Compound & Symmetry & System & expt. & Functional & Remark & Computed band gap Eg [eV] \\
\hline
scandium oxide(0001) surface & R-3c & 4.8-Å-thick slab & bulk Sc2O3 (Ia-3): band gap = 5.7 eV & DFT-PBEsol & - & 2.8 \\
AuCuBi & P4/nmm & (100) surface, 8.4 Å film & - & DFT-PBE & - & 0.0 \\
CdZnTe2 & P3m1 & (11-20) surface, 4.5 Å film & - & HSE06@PBE & - & 3.1 \\
Y2ClF & R3m & - & - & DFT (LDA) & - & 0.0 \\
Al5InN6 & C2/m & - & - & DFT-PBEsol & - & 3.3 \\
alpha-MgH2 & P42/mnm & - & - & PBE+D3 & - & 3.7 \\
GeSb2Se4 & R3m & ultrathin sheet, 1 ML & - & DFT-HSE06 & - & 0.3 \\
AgCaAs & P6_3/mmc & - & - & DFT-r2SCAN & doubtful: the gap is so narrow that the bands may be crossed or inverted & 0.1 \\
Bi2SbGaTe6 & Cm & ultrathin sheet, 1 ML & - & DFT (LDA) & - & 0.3 \\
ScGe2SbSe5 & P3m1 & ultrathin sheet, 1 ML & - & DFT-r2SCAN & - & 0.9 \\
YGaAl2N4 & C2/m & (010) surface, 7.7 Å film & - & DFT-HSE06 & - & 0.7 \\
zinc blende SnGe(110) surface & - & slab thickness 10.8 Å, H-passivated & - & MS2 & - & 0.8 \\